Simulation summary

[LDA] perovskite CaTiO3 with 1 Sc substituting for Ti and 1 H interstitial per 8 formula units, most stable configuration found, fully relaxed, P1 symmetry, pseudocubic a ≤ b ≤ c (remark: not checked against measurements; includes local shifts around the defects): mean Ti polar displacement ⟨u_a⟩ = 0.005 Å, average polar displacement of Ti along b = 0.003 Å, avg. Ti polar shift ∥ c = 0.056 Å
[PBEsol] perovskite-type SrTiO3 in which sodium replaces 2 of the strontium atoms and tantalum replaces 2 of the titanium atoms in 8 formula units, monoclinic Cm, one special quasirandom structure, stress-free, pseudocubic axes a ≤ b ≤ c (remark: not checked against measurements; omits the quantum motion that keeps real SrTiO3 non-polar; includes local shifts around the defects): mean Ti polar displacement ⟨u_a⟩ = 0.091 Å, average polar displacement of Ti along b = 0.065 Å, avg. Ti polar shift ∥ c = 0.065 Å
[r2SCAN+rVV10] 8-formula-unit CaTiO3 perovskite supercell with 1 Zn substituted for Ca, zero-stress geometry, space group Pm, pseudocubic axes labelled so that a ≤ b ≤ c (remark: not checked against measurements; the perovskite cell's tilts and polarity may come from its cation order; includes local shifts around the defects): mean Ti polar displacement ⟨u_a⟩ = 0.046 Å, average polar displacement of Ti along b = 0.000 Å, avg. Ti polar shift ∥ c = 0.122 Å
[LDA] B-doped rutile TiO2 with 1 B replacing Ti and 1 interstitial H per 16 formula units, lowest-energy arrangement identified, zero stress, space group P1, ideal rutile cell setting with a ≤ b (remark: not checked against measurements; the rutile cell can't hold a distortion that may lower it; undoped rutile TiO2 comes out much too soft; includes local shifts around the defects): mean Ti polar displacement ⟨u_a⟩ = 0.000 Å, average polar displacement of Ti along b = 0.035 Å, avg. Ti polar shift ∥ c = 0.026 Å